We ran r²SCAN on the nickel molybdenum sulfide NiMo6S8 (space group P-1) and found that its shear modulus is 28 GPa and its modulus of elasticity is 74 GPa.
When Ta2VNi6Ga3 intermetallic (space group P63/mmc) is calculated with r²SCAN, the shear modulus is 89 GPa and the modulus of elasticity is 231 GPa.
We ran GGA-PBEsol on the beryllium niobium oxide Be2Nb2O7 (space group P-1) and found that its shear modulus is 83 GPa and its modulus of elasticity is 214 GPa.
When the lanthanum lutetium manganese germanide LaLuMn4Ge4 (space group P4/mmm) is calculated with r²SCAN, the shear modulus is 50 GPa and the modulus of elasticity is 125 GPa.
We ran r²SCAN+U on the sodium cobalt oxide Na3CoO4 (space group Pmn21) and found that its shear modulus is 12 GPa and its modulus of elasticity is 34 GPa.
We ran r²SCAN+rVV10 on Cs10CrAs14O4I2 (space group P1) and found that its shear modulus is 4 GPa and its modulus of elasticity is 11 GPa.
When MoSbO4 (space group Pna21) is calculated with r²SCAN+U, the shear modulus is 61 GPa and the modulus of elasticity is 144 GPa.
We ran r²SCAN+U on the iron molybdenum oxide Fe3MoO6 (space group R3) and found that its shear modulus is 78 GPa and its modulus of elasticity is 208 GPa.
When NiPdCu intermetallic (space group I4mm) is calculated with r²SCAN, the shear modulus is 60 GPa and the modulus of elasticity is 160 GPa.
We ran r²SCAN+rVV10 on the silver mercury tin telluride Ag2HgSnTe4 (space group I-42m) and found that its shear modulus is 13 GPa and its modulus of elasticity is 34 GPa.
When La8Fe4Ti4GeAsP2N12 (space group Pmm2) is calculated with r²SCAN, the shear modulus is 67 GPa and the modulus of elasticity is 169 GPa.
We ran r²SCAN+rVV10 on the magnesium cobalt phosphide MgCo2P2 (space group I4/mmm) and found that its shear modulus is 79 GPa and its modulus of elasticity is 202 GPa.
When NiGe(BO3)2 (space group R-3) is calculated with r²SCAN+U, the shear modulus is 111 GPa and the modulus of elasticity is 280 GPa.
We ran r²SCAN+rVV10 on Zr2N2Te (space group P63/mmc) and found that its shear modulus is 68 GPa and its modulus of elasticity is 177 GPa.
We ran r²SCAN+U on MnFe2TcO6 (space group R3) and found that its shear modulus is 80 GPa and its modulus of elasticity is 211 GPa.
When Be6In5Al7Si6N24 (space group P1) is calculated with r²SCAN, the shear modulus is 124 GPa and the modulus of elasticity is 309 GPa.
When the zinc iron aluminum telluride Zn3Fe2Al4Te12 (space group I-42m) is calculated with r²SCAN+rVV10, the shear modulus is 20 GPa and the modulus of elasticity is 50 GPa.
When Zr18Nb5Mo3Co2 (space group P-6m2) is calculated with r²SCAN, the shear modulus is 34 GPa and the modulus of elasticity is 93 GPa.
When Mn3Te2Cl4 (space group P21/c) is calculated with r²SCAN+rVV10, the shear modulus is 14 GPa and the modulus of elasticity is 34 GPa.
We ran r²SCAN on CoAlSi (space group F-43m) and found that its shear modulus is 61 GPa and its modulus of elasticity is 162 GPa.
We ran r²SCAN on sellaite (MgF2) and found that its shear modulus is 55 GPa and its modulus of elasticity is 141 GPa. As measured, it has a shear modulus of 54.6 GPa (rutile, single crystal, 293 K, Hill average from single-crystal constants, ultrasonic pulse) and a Young's modulus of 140 GPa (single crystal).
We ran r²SCAN on the silver gallium iodide AgGaI4 (space group I-4) and found that its shear modulus is 5 GPa and its modulus of elasticity is 12 GPa.
When the strontium aluminum oxide Sr3Al2O6 (space group I4/mmm) is calculated with r²SCAN, the shear modulus is 76 GPa and the modulus of elasticity is 191 GPa.
We ran r²SCAN+rVV10 on the silver lead cadmium telluride Ag2PbCdTe4 (space group I-4) and found that its shear modulus is 11 GPa and its modulus of elasticity is 30 GPa.
When Th5Ir2H8O6 (space group I4/mmm) is calculated with r²SCAN+rVV10, the shear modulus is 59 GPa and the modulus of elasticity is 159 GPa.
We ran r²SCAN on the palladium selenide Pd5Se8 (space group F-43m) and found that its shear modulus is 14 GPa and its modulus of elasticity is 38 GPa.
When gamma-P3N5 is calculated with r²SCAN, the shear modulus is 129 GPa and the modulus of elasticity is 299 GPa.
When the sodium yttrium gold arsenide NaYAu2As2 (space group Pnnm) is calculated with r²SCAN+rVV10, the shear modulus is 36 GPa and the modulus of elasticity is 93 GPa.
We ran r²SCAN on the vanadium chromium silicide VCr3Si8 (space group P4/mmm) and found that its shear modulus is 175.6 GPa and its modulus of elasticity is 410 GPa.
We ran r²SCAN+U on the vanadium oxide VO (space group C2/m) and found that its shear modulus is 109 GPa and its modulus of elasticity is 273 GPa.
We ran r²SCAN+rVV10 on MgTeO3 (space group R-3) and found that its shear modulus is 28.6 GPa and its modulus of elasticity is 69.2 GPa.
We ran r²SCAN on AgCu2SbS4 (space group I-42m) and found that its shear modulus is 22 GPa and its modulus of elasticity is 59 GPa.